Computed values

compound & symmetry & case & theory & DOS near E$_{F}$ (about ±0.2 eV) [states/eV per atom] \\
\hline
CoWP & Pnma & (001) surface, 6.7 Å film & r2SCAN+rVV10 & 0.560 \\